Compound & System & Method & Remark & E_ad (negative values indicate attraction to the surface) [eV] \\
\hline
MgCp2 adsorbed on Ge(100)-(2×1), with one OH and one H on each dimer, and every OH on the same side of the row & adsorbed as the whole molecule, 0.78 per square nanometre & HSE06-D3//r2SCAN+rVV10 & not checked against measurements; partly dissociated, with a bond stretched by over 18% & -1.12 \\